tetragonal NaLiAg2HfS4 (P-42m) by AM05 => bulk modulus 30 GPa
orthorhombic ordered Mg0.5Zn0.5SnO3 (Imm2) by MACE-MPA-0 (machine-learned potential) => bulk modulus 68 GPa
tetragonal CsKTe (P4/nmm) by PET-OMAD-S+D3(BJ) (machine-learned potential) => bulk modulus 16 GPa
orthorhombic TaWGe2Si2 (Cmmm) by DFT-PBEsol => bulk modulus 195 GPa